{"formula": "β-Si3N4", "sg": "P63/m", "case": "Ti on Si's site next to interstitial H, charge -2, spin 1/2, about Cs symmetry, nucleus: N with 2 Si at 1.69 Å and 1 Ti at 2.07 Å, 2.07 Å from the atom with the most spin", "xc": "DFT-HSE06", "¹⁴N A-tensor eigenvalue of smallest magnitude [MHz]": -4.88, "principal component of A(¹⁴N) with the second-largest magnitude [MHz]": -5.55, "principal ¹⁴N hyperfine coupling constant of largest magnitude [MHz]": -6.81, "core-polarization correction to the ¹⁴N Fermi-contact hyperfine coupling [MHz]": 0.28}